{"formula": "reaction NiCp2* → Ni(Cp)* + (Cp)* on Al-terminated Ni2Al3(10-11)", "xc": "harmonic transition-state theory on optB88-vdW//rev-vdW-DF2", "remark": "the same calculation in rev-vdW-DF2 missed its lab check on barriers; DFT didn't follow the whole path; the saddle is mainly another motion than the bond's breaking", "log10 of the forward rate constant in s⁻¹ at 200 °C": 2.8, "log10 of the forward rate constant in s⁻¹ at 300 °C": 4.6, "log10 of the forward rate constant in s⁻¹ at 400 °C": 5.9, "base-10 logarithm of the per-site reverse rate constant in s⁻¹ at 300 °C and unit coverages": -23.1, "log10 of the reaction probability per gas-surface collision at 300 °C": 0.0}
{"formula": "BiSbTe3", "sg": "P2/m", "case": "Sn substitutional on Te (SnTe), ordered alloy, Wyckoff 2n, coordinated by 1 Sb and 2 Bi at an average distance of 3.04 Å", "xc": "DD-RSH-CAM", "remark": "an unsure finite-size correction; spin-orbit coupling matters here, and is left out; this method missed its lab check", "(-2/0) charge transition level above the VBM [eV]": 0.09, "(-2/0) charge transition level below the CBM [eV]": 0.38}
{"formula": "amorphous In-Ga oxide (In:Ga = 2:1)", "case": "O atom (neighbours Ga at 1.96 Å (which has 5 O), In at 2.11 Å (5 O), In at 2.19 Å (5 O); 2.8 Å from the defect) at an O vacancy holding one H (charge +1; as H on metal; the missing O was bonded to 2 In and 1 Ga; nearest metals Ga at 1.9 Å, In at 2.1 Å, In at 2.4 Å, Ga at 3.0 Å and In at 3.1 Å)", "xc": "HSE06 on r2SCAN geometries", "remark": "such values missed their lab check; a learned potential made the glass", "¹⁷O quadrupolar coupling constant C_Q [MHz]": 4.57, "quadrupolar asymmetry": 0.22}
{"formula": "gaseous CF3CHF", "case": "name: 1,2,2,2-tetrafluoroethyl radical", "xc": "G0W0@ωB97X-D3(BJ)//ωB97X-D3(BJ)", "remark": "not checked against measurements", "binding energy of occupied level 13 counted down from the HOMO, degenerate levels counted once [eV]": 26.1, "binding energy of occupied level 14 counted down from the HOMO, degenerate levels counted once [eV]": 38.5, "binding energy of occupied level 15 counted down from the HOMO, degenerate levels counted once [eV]": 39.6, "binding energy of occupied level 16 counted down from the HOMO, degenerate levels counted once [eV]": 41.4}
{"formula": "amorphous indium-gallium oxide (1:2 In:Ga)", "case": "Ga atom (bonded to 4 O at 1.83 to 1.91 Å) (the lower in coupling of 2 such), melt-quench model no. 3, without defects", "xc": "r²SCAN", "remark": "such values missed their lab check; a learned potential made the glass", "nuclear quadrupole coupling constant C_Q of ⁷¹Ga [MHz]": 18.0, "quadrupolar asymmetry": 0.75}
{"formula": "pristine Mo(110) slab", "case": "band of the bend of SiH bonded to three Mo (the higher in wavenumber of 2 such; one mode per cell) at the reacting site before the step SiH3* → SiH2* + H* (earlier: SiH4 dissociates at its bond to H), in-plane cell area of 1.1 nm²", "xc": "r2SCAN+rVV10", "remark": "not checked against measurements", "IR intensity per cell from the dynamic dipole normal to the surface [km/mol]": 0.0}
{"formula": "amorphous indium-zinc oxide (1:1 In:Zn)", "case": "Zn atom (bonded to 4 O; 3.57 Å from the defect) at an O vacancy with one H 3.6 Å away (charge -1; as H on metal; the missing O was bonded to 1 In and 3 Zn; the metals nearest to the vacant site are In at 2.0 Å, Zn at 2.1 Å, In at 2.4 Å, In at 2.6 Å and Zn at 3.1 Å)", "xc": "r²SCAN", "remark": "not checked against measurements; a learned potential made the glass; it may ionize in a larger cell; metals trap two of the electrons, and in HSE06 such forms are almost never as stable as charge +1; without the cell's charged background, about 0.2 eV higher per unit of positive charge; with the core hole its sign may differ", "Zn 1s binding energy shift in the initial-state approximation, relative to the Zn mean in the pristine film [eV]": -0.06, "Zn 1s binding energy shift in the initial-state approximation, relative to the same atom without the defect [eV]": 0.08}
{"formula": "the second transition state in the aqueous cleavage of the Ta-N bond of TaO(OH)2-NHTaO(OH)2 (a cluster model of the oxidised surface of a nitride of Ta) by H3PO4", "case": "3 further explicit waters, etchant at 1 mol/L, a path on which the metal first binds the new group; at this point: Ta-O forms", "xc": "ωB97M-V/SMD//B3LYP-D4", "bond order (Wiberg) of the Ta–N linkage to the departing fragment": 0.58, "net atomic charge of the tantalum centre from intrinsic atomic orbitals [e]": 1.92, "IAO charge q(N) of the leaving atom [e]": -0.95, "Wiberg bond order (WBO) of the forming tantalum–oxygen bond": 0.07}
{"formula": "amorphous phase of In-Ga-Zn-O with 1:3:2 cation stoichiometry", "case": "O atom (bonded to 1 In and 2 Ga; 2.73 Å from the defect) at interstitial H (charge -1; as H on metal; nearest metals Zn at 1.8 Å, In at 2.0 Å, Zn at 2.6 Å, Ga at 2.8 Å and Ga at 2.9 Å)", "xc": "r²SCAN", "remark": "not checked against measurements; a learned potential made the glass; usually not the lowest form at this charge; without the cell's charged background, about 0.2 eV higher per unit of positive charge; with the core hole its sign may differ", "O 1s binding energy shift in the initial-state approximation, relative to the O mean in the pristine film [eV]": -0.20, "O 1s binding energy shift in the initial-state approximation, relative to the same atom without the defect [eV]": -0.32}
{"formula": "gaseous Ru(NH2)(hfac)(CO)2", "case": "name: amidodicarbonyl(hexafluoroacetylacetonato)ruthenium", "xc": "G0W0@ωB97X-D3(BJ)//ωB97X-D3(BJ)", "remark": "not checked against measurements", "binding energy of occupied level 1 counted down from the HOMO, degenerate levels counted once [eV]": 8.7, "binding energy of occupied level 2 counted down from the HOMO, degenerate levels counted once [eV]": 9.8, "binding energy of occupied level 3 counted down from the HOMO, degenerate levels counted once [eV]": 9.9, "binding energy of occupied level 4 counted down from the HOMO, degenerate levels counted once [eV]": 10.4, "binding energy of occupied level 5 counted down from the HOMO, degenerate levels counted once [eV]": 10.8, "binding energy of occupied level 6 counted down from the HOMO, degenerate levels counted once [eV]": 11.6}
{"formula": "otherwise clean Si(111)-2×2 with adatoms", "case": "reaction I* + H* → HI(g) (recombinative desorption) at an adatom and the nearest rest atom (Si-I and Ge-H), A = 1.54 nm² per surface cell", "xc": "r2SCAN+rVV10", "remark": "not checked against measurements", "E_rxn to fully separated products [eV]": 2.27}
{"formula": "reactant complex of the gas-phase abstraction Al(CH3CH(CH3)O)(CH3)2 + F → Al(CH3CH(CH3)O)(CH2)(CH3) + HF", "case": "multiplicity = 2", "xc": "PBE0-D3(BJ)//ωB97X-D3(BJ)", "remark": "not checked against measurements", "enthalpy minus the summed enthalpies of the isolated reactants, all at 298 K [kJ/mol]": -340.7}
{"formula": "Ia-3 In2O3 with 4.8×10²⁰ Ti atoms/cm³ occupying 1.56% of the In positions", "case": "charge-neutral periodic doping, site bonded to 6 oxygen atoms, cell fixed to the undoped r2SCAN lattice, dopant site symmetry 2, no spin-orbit interaction", "xc": "TASK on r2SCAN geometries", "remark": "not checked against measurements; another form is close in energy, and other methods may prefer it", "ratio of free-electron concentration to dopant concentration": 1}
{"formula": "amorphous phase of In-Ga-Zn-O with 1:4:1 cation stoichiometry", "case": "O atom (bonded to 1 In, 2 Ga and 1 Zn; 3.81 Å from the defect) at interstitial H (charge +1; as a hydroxyl; nearest metals Ga at 2.5 Å, Ga at 2.6 Å, Ga at 2.6 Å, Ga at 3.1 Å and Ga at 3.2 Å)", "xc": "r²SCAN", "remark": "such values missed their lab check; a learned potential made the glass", "¹⁷O quadrupolar coupling constant C_Q [MHz]": 2.33, "quadrupolar asymmetry": 0.72}
{"formula": "polar orthorhombic (Pca21) ZrO2 with Mg on 3.12% of the cation sites, compensating vacancies on 1.56% of the O sites and uncompensated vacancies on 1.56% of the O sites", "case": "stress-free, one quasi-random Zr31MgO62 cell", "xc": "LDA", "remark": "not checked against measurements", "theoretical band gap (counting any defect levels) [eV]": 1.4}
{"formula": "amorphous In-Ga-Zn oxide (In:Ga:Zn = 3:1:1)", "case": "O atom (bonded to 2 In and 2 Zn; 3.06 Å from the defect) at interstitial H (charge -1; as H on metal; nearest metals In at 1.9 Å, In at 1.9 Å, Ga at 3.2 Å, Ga at 3.3 Å and Ga at 3.3 Å)", "xc": "LAK on r2SCAN geometries", "remark": "such values missed their lab check; a learned potential made the glass; usually not the lowest form at this charge; the sign means little, as η is near 1", "¹⁷O quadrupolar coupling constant C_Q [MHz]": 2.80}
{"formula": "zinc-blende InP", "sg": "F-43m", "case": "P–P complex (PIn–PIn), charge -1, spin 1/2, about C1 symmetry, nucleus: P with 3 In at 2.54 to 2.56 Å and 1 P at 2.70 Å, 2.7 Å from the atom with the most spin", "xc": "DD-PBE0 on HSE06 geometries", "remark": "this charge is never the stable one; the isotropic part lacks core polarization", "³¹P Fermi contact hyperfine constant [MHz]": 1050, "b(³¹P) (A∥ = a + 2b) [MHz]": 33.8}
{"formula": "aqueous-phase Si–O bond scission by H3PO4 + H3O⁺ in the SiO2 model cluster Si(OSiH3)F2-OSiH3", "case": "microsolvated by 3 additional H2O, c(preassociated etchant) = 1 mol/L, associative path", "xc": "ωB97M-V/SMD//B3LYP-D4", "remark": "this method missed its lab check; in ωB97M-V/SMD it lies below a neighboring minimum, so is no barrier from that side", "ΔG‡(TS2, H transfer) measured from the separated reactants at 25 °C [kJ/mol]": 55.5}
{"formula": "amorphous indium-gallium oxide (3:1 In:Ga)", "case": "In atom (bonded to 6 O; to 5 O without the defect; 3.69 Å from the defect) at an O vacancy holding one H (charge +1; as H on metal; the missing O was bonded to 4 In; nearest metals In at 2.2 Å, In at 2.3 Å, In at 2.3 Å, In at 2.4 Å and In at 3.6 Å)", "xc": "r²SCAN", "remark": "such values missed their lab check, which had only other elements; a learned potential made the glass; the sign means little, as η is near 1", "C_Q(¹¹⁵In) [MHz]": 176, "quadrupolar asymmetry": 0.93}
{"formula": "amorphous phase of In-Ga-Zn-O with 1:2:1 cation stoichiometry", "case": "Ga atom (with a share of the trapped electrons; neighbours O at 1.90, 1.98 and 2.07 Å; nearest metal Zn at 2.58 Å; 1.57 Å from the defect) at an O vacancy holding one H (charge -1; as H on metal; the missing O was bonded to 1 In, 1 Ga and 1 Zn; nearest metals Ga at 1.6 Å, Zn at 1.7 Å, In at 2.5 Å, Zn at 3.2 Å and Ga at 3.2 Å)", "xc": "HSE06 ΔSCF on r2SCAN geometries", "remark": "not checked against measurements; a learned potential made the glass; metals trap two of the electrons, and in HSE06 such forms are almost never as stable as charge +1; without the cell's charged background, about 0.2 eV higher per unit of positive charge", "ΔBE(Ga 2p) relative to the Ga mean in the defect-free film [eV]": -0.58}
{"formula": "CrSi2", "sg": "P6222", "case": "C40 structure, in tension along [2-1-10], other stresses relaxed", "xc": "r²SCAN", "strain energy at 1% tensile strain [meV atom⁻¹]": 1.5, "strain energy at 2.5% tensile strain [meV atom⁻¹]": 8.9, "strain energy at 5% tensile strain [meV atom⁻¹]": 33.1, "strain energy at 7.5% tensile strain [meV atom⁻¹]": 69.5, "strain energy at 10% tensile strain [meV atom⁻¹]": 115.2, "strain energy at 12.5% tensile strain [meV atom⁻¹]": 167.9}
{"formula": "4H-SiC(000-1):H (1 H per top C)", "case": "etch step (*Si)CH3 + *Si-H → *Si-*Si + CH4(g) (CH4 leaving, with a neighbour's H; once the site has reacted with 2 H2), simulation cell of 0.98 nm²", "xc": "HSE06-D3(BJ)//r2SCAN+rVV10", "remark": "r2SCAN+rVV10 missed its lab check on barriers; may include the relief of strain in an etched pit; on the hexagonally stacked one of this polytype's two terraces; other bonds change too", "energy barrier for the back reaction from the adsorbed product complex [eV]": 2.35}
{"formula": "bare GaN(10-10)", "case": "Cl atom (bonded to Ga of the surface) of reacted HCl (split into Cl (on Ga) and H (on N)), coverage 1.01 per nm²", "xc": "HSE06 ΔSCF on r2SCAN+rVV10 geometries", "remark": "its lab check passed, but had no case like this; other products may be lower", "binding energy Eb of the chlorine 2p3/2 level with respect to the vacuum level of the surface without adsorbates (calibrated to one measured line) [eV]": 203.31}
{"formula": "the reaction HCO* → CH* + O* on Al/Cu-terminated θ-CuAl2(101)", "xc": "rev-vdW-DF2", "remark": "this method missed its lab check; the surface itself rearranges", "reaction barrier measured from the adsorbed reactant [eV]": 0.13}
{"formula": "the reaction SiFN(CH3)2* → N(CH3)2* + SiF* on Mo/Si-terminated tetragonal MoSi2(110)", "xc": "harmonic transition-state theory on rev-vdW-DF2", "remark": "this method missed its lab check on barriers", "log10 of the forward rate constant in s⁻¹ at 200 °C": 4.8, "log10 of the forward rate constant in s⁻¹ at 300 °C": 6.3, "log10 of the forward rate constant in s⁻¹ at 400 °C": 7.4, "base-10 logarithm of the per-site reverse rate constant in s⁻¹ at 300 °C and unit coverages": 7.8}
{"formula": "amorphous Ga2O3", "case": "reaction Ga-O + NH3 → Ga-NH2 + H-O of one molecule with one Ga-O bond, at one 1.84 Å bond picked as typical, with the attacked Ga bonded to 4 O, and the leaving O to 3 Ga at angles of 114° and 114° to the bond", "xc": "r2SCAN on r2SCAN+rVV10 geometries", "remark": "not checked against measurements; a learned potential made the glass; other bonds change too; the search is unsure in glasses with a metal; includes a lasting rearrangement of the glass", "energy of the unreacted molecule adjacent to the bond vs. the isolated molecule and guest-free glass [eV]": 0.65}
{"formula": "Ta", "sg": "Im-3m", "case": "Rh_Ta at a ⟨100⟩-type edge dislocation, b = ⟨100⟩, line direction ⟨011⟩, slip plane (011), defect spacing of 9.3 Å along the line", "xc": "r2SCAN on PBEsol geometries", "remark": "this method missed its lab check", "segregation energy to the dislocation, sign chosen so that positive means attraction [eV]": 0.89}
{"formula": "an O vacancy near the interface of SiO2 on Si0.5Ge0.5(001) strained to Si", "case": "0.9 Å into the Si0.5Ge0.5 from interface 1, total charge 0, reaction: among the atoms of Si-Si + NH3, a step that breaks N-H and forms Si-H", "xc": "r2SCAN + transition-state theory with a kT/h prefactor", "remark": "one path at one site in one model; a more direct path may be much lower; not checked against measurements", "log10 of the ZPE-corrected forward rate constant in s⁻¹ at 125 °C": 10.1, "log10 of the ZPE-corrected forward rate constant in s⁻¹ at 400 °C": 11.5, "common logarithm of the zero-point-corrected back-reaction rate in s⁻¹ at 125 °C": 2.9, "common logarithm of the zero-point-corrected back-reaction rate in s⁻¹ at 400 °C": 7.2}
{"formula": "single silicon atom on the (100) face of palladium", "xc": "GGA-PBEsol", "remark": "the same calculation in r2SCAN+rVV10 missed its lab check on barriers", "lowest hopping diffusion barrier [eV]": 1.739, "activation barrier for atomic exchange between the adatom and the surface layer [eV]": 0.583}
{"formula": "amorphous indium-gallium oxide (1:5 In:Ga)", "case": "O atom (bonded to 3 Ga; 3.81 Å from the defect) at an O vacancy holding two H (charge +2; as one H on metal and a hydroxyl; the missing O was bonded to 1 In and 2 Ga; nearest metals Ga at 1.8 Å, Ga at 1.9 Å, In at 2.3 Å, Ga at 3.1 Å and Ga at 3.3 Å)", "xc": "r²SCAN", "remark": "such values missed their lab check; a learned potential made the glass", "¹⁷O quadrupolar coupling constant C_Q [MHz]": 6.01, "quadrupolar asymmetry": 0.07}
{"formula": "SrHfO3 perovskite (2 Bi_Sr + 1 Sr vacancy per 8 f.u.)", "case": "most stable configuration found, stress-free, Pm symmetry, pseudocubic setting (a ≤ b ≤ c)", "xc": "LDA", "remark": "not checked against measurements", "cell length a [Å]": 4.023, "unit cell parameter b [Å]": 4.026, "c-axis lattice constant [Å]": 4.046, "cell volume per formula unit [Å³]": 65.52, "mean bridging-anion bond angle between neighbouring octahedra [deg]": 154.3, "max(abs(α − 90°), abs(β − 90°), abs(γ − 90°)) [deg]": 0.3}
{"formula": "gaseous In(tBu)2", "case": "name: bis(tert-butyl)indium", "xc": "binary-encounter-Bethe (BEB) theory on G0W0 levels//ωB97X-D3(BJ)", "remark": "not checked against measurements", "position of the maximum in the electron ionisation cross-section [eV]": 70}